Ca<sub>2</sub>Bi<sub>2</sub>AlBO<sub>8</sub> [Cm, No. 8]
functional: r2SCAN
remark: doubtful: the cell and its end members may not have kept one structure
energy of mixing from CaBiBO4 and CaBiAlO4 in the C2/m structure: 20.18 meV/atom